- gas-phase reaction MoH2Cp2 + Si(OOH)(OSiH3)3 → MoH(OOSi(OSiH3)3)Cp2 + H2, second reactant: a molecular model of a hydroperoxide; surface modeled: silica: ωB97X-D3(BJ) reacting Mo-H bond length in reactant 1 1.67 angstrom, MBO of the reacting Mo–H bond in reactant 1 0.84, q_Hirshfeld(Mo) in the first reactant 0.35 e, internuclear distance of the reacting H–O bond in the second reactant 0.97 angstrom, Mayer bond order of the reacting H-O bond in the second reactant 0.96
- Au(111) (clean surface), ordered monolayer of the alcohol C4H10O (R-OH → RO* + ½ H2, R = butyl), packing density 5.49 molecules/nm², 2 per supercell: rev-vdW-DF2 (remark: not checked against measurements; without the herringbone reconstruction) ΔE_rxn per molecule (vs uncoated surface + gas, negative if favourable) 0.60 eV, SAM formation energy per area vs the unfunctionalized surface and gas-phase precursor (favorable when negative) 3.3 eV/nm², work function of the surface without the monolayer 5.48 eV